Formula	Space group	Case	Functional	Remark	Result
tungsten germanide (WGe2)	#139	-	PBE	-	electronic density of states near the Fermi level (within about 0.4 eV) 0.287 states/eV per atom
lanthanum rhodium germanide (LaRhGe3)	#107	Ge-site Sb (5-fold site), x_Sb = 16.7%	rSCAN	-	electronic density of states near the Fermi level (within about 0.4 eV) 0.317 states/eV per atom
Mo2AlC MAX phase	#194	-	WC	-	electronic density of states near the Fermi level (within about 0.4 eV) 0.574 states/eV per atom
fluorite-type LuH2	-	neutral Lu vacancy, 24-atom simulation cell	r²SCAN+D3(BJ)	-	electronic density of states near the Fermi level (within about 0.4 eV) 0.173 states/eV per atom
TiMoS4	P-6m2	P substituting for S (next to 3 Ti), 1 in 16	PBEsol	-	electronic density of states near the Fermi level (within about 0.4 eV) 0.264 states/eV per atom
silver lead oxide (Ag5Pb2O6)	#162	O-site N, x_N = 16.7%	PBEsol	doubtful	electronic density of states near the Fermi level (within about 0.4 eV) 0.138 states/eV per atom
CoPt3Ni2 intermetallic	#123	-	PBE	-	electronic density of states near the Fermi level (within about 0.4 eV) 1.307 states/eV per atom; near-EF spin polarization -41.61 %; maximum spin magnetic moment on a single atom 1.929 μ_B
C1 N1 Zr2	#47	N-site O, +3% (100) biaxial strain ({110} of the parent cubic lattice), 1 out of 8 replaced	PBE	-	electronic density of states near the Fermi level (within about 0.4 eV) 0.268 states/eV per atom
SrCd intermetallic	#221	-	LDA	-	electronic density of states near the Fermi level (within about 0.4 eV) 0.747 states/eV per atom
Mo1 S2 Se2 Ta1	#156	neutral S-on-Mo antisite defect, 24-atom supercell at -1.5% (0001) epitaxial strain	optB88-vdW	doubtful	electronic density of states near the Fermi level (within about 0.4 eV) 0.549 states/eV per atom
sudburyite (PdSb)	#194	Pd-site Zn, site fraction 1/16	optB86b-vdW	-	electronic density of states near the Fermi level (within about 0.4 eV) 0.451 states/eV per atom
Ge3C	P3m1	Sb substituting for Ge (next to 4 Ge), 1 in 27	LDA	-	electronic density of states near the Fermi level (within about 0.4 eV) 0.240 states/eV per atom
Cu3Sn intermetallic	#194	Cu-site Co, x_Co = 16.7%	r²SCAN	doubtful: the cell isn't fully relaxed	electronic density of states near the Fermi level (within about 0.4 eV) 0.385 states/eV per atom; near-EF spin polarization -26.25 %; M_tot per cell 1.653 μ_B; maximum spin magnetic moment on a single atom 1.618 μ_B
C3Si7	Imm2	-	r²SCAN	-	electronic density of states near the Fermi level (within about 0.4 eV) 0.173 states/eV per atom; highest phonon frequency at q = 0 for the cell used in the calculation 833.1 1/cm
CaIn	I4/mmm	neutral In-on-Ca antisite (12-fold site), 32-atom cell	PBEsol	-	electronic density of states near the Fermi level (within about 0.4 eV) 0.481 states/eV per atom
Mo1 Nb1 Se3 Te1	#156	-	PBE+rVV10L	-	electronic density of states near the Fermi level (within about 0.4 eV) 0.476 states/eV per atom
SrZn13 intermetallic	#226	-	PBEsol	-	electronic density of states near the Fermi level (within about 0.4 eV) 0.158 states/eV per atom
tungsten titanium telluride (WTiTe4)	#187	Te-site Bi (next to 3 Ti), x_Bi = 6.25%	LDA	doubtful: the average over energy may be far from the value at the Fermi level itself, and can even change the other way	electronic density of states near the Fermi level (within about 0.4 eV) 0.500 states/eV per atom
theta-TaN	-	N-site C, site fraction 1/18	PBEsol	doubtful	electronic density of states near the Fermi level (within about 0.4 eV) 0.144 states/eV per atom
Fe3Ni intermetallic	#225	neutral Ni vacancy, 32-atom simulation cell	PBEsol	-	electronic density of states near the Fermi level (within about 0.4 eV) 1.086 states/eV per atom; near-EF spin polarization -41.87 %; M_tot per cell 66.92 μ_B; maximum spin magnetic moment on a single atom 2.687 μ_B
SnGe5Si2	P3m1	As substituting for Sn, 1 in 4	r²SCAN	-	electronic density of states near the Fermi level (within about 0.4 eV) 0.153 states/eV per atom
TaNbAl6 intermetallic	#123	-	r²SCAN+rVV10	-	electronic density of states near the Fermi level (within about 0.4 eV) 0.131 states/eV per atom
Al1 As1 Ga3 N3	#156	-	PBE	-	electronic density of states near the Fermi level (within about 0.4 eV) 0.136 states/eV per atom
Ta3Ti intermetallic	#225	-	LDA	-	electronic density of states near the Fermi level (within about 0.4 eV) 1.512 states/eV per atom; ΔH_mix from the Im-3m end members Ta and Ti 17.78 meV atom⁻¹